Calculated properties

| crystal | symmetry | method | bulk modulus [GPa] |
|---|---|---|---|
| trirutile LiTaWO6 | - | r²SCAN+rVV10 | 128 |
| La3Pd4Ge4 | Immm | DFT (r2SCAN) | 101 |